DFT results

With an optimally tuned hybrid (PBE-based, with a spin-orbit correction), we obtain for ScSbS₃ (space group P2₁/m, No. 11) a calculated excess of the least direct gap over the band gap, by the optimally tuned hybrid of 0.38 eV.

Calculations on Cd₃PI₂Cl (space group Pm, No. 6) with r²SCAN+rVV10 yield a formation energy of -0.63 eV/atom.

Calculations on Na₃MoN₃ (space group Cc, No. 9) with r²SCAN yield an electronic permittivity of 4.59, a lowest optical vibration at Γ of 57 cm⁻¹, a highest vibration at Γ, with the longitudinal shift of 954 cm⁻¹, a lowest polar vibration of 57 cm⁻¹ and a static birefringence of 0.674.

With r²SCAN, we obtain for Ba₂Zn₆Ge₃ (space group P6̄2m, No. 189) a bulk modulus of 54 GPa.

With r²SCAN, we obtain for LuMoO₄ (space group C2/c, No. 15) a formation energy of -2.89 eV/atom.

Calculations on Heusler Ni₂MnSb (j: 0.55, double counting: fixed, bands: r2scan, kelvin: 600) with r²SCAN+DMFT at 600 K with J = 0.55 eV and a fixed double counting, paramagnetic, with an assumed rate for phonons yield a paramagnet's resistivity at 600 K by DMFT of 132 μΩ cm and a paramagnet's Seebeck coefficient at 600 K by DMFT of 16.5 μV/K.

With PBEsol, we obtain for half-Heusler FeTiTe a density of 7.85 g/cm³ and an energy above competing phases of -45 meV/atom.

With r²SCAN, for the best-conducting or the mean polarisation, we obtain for Ti₄CN₃ (space group R3̄m, No. 166) (remark: above a zero of ε1 at 2.12 eV that is too damped to count) an energy of the lowest plasmon for the best-conducting or the mean polarisation of 12.52 eV.

Calculations on Ba₂PrSbO₆ (space group R3̄, No. 148) with r²SCAN (remark: 4f moments left out) yield a magnetic moment of 0.00 μB/atom.

With r²SCAN, we obtain for Er₅HgTl₃(0001) (space group P6₃/mcm, No. 193) a surface energy of 1.14 J/m2.

Calculations on TiNbO₄ (space group Cmmm, No. 65) with r²SCAN yield a formation energy of -3.04 eV/atom.

Calculations on Sr₃GeO₅ (space group I4/mcm, No. 140) with r²SCAN0, of the electrons alone, at long wavelengths yield a birefringence of 0.012 and a refractive index of 1.779.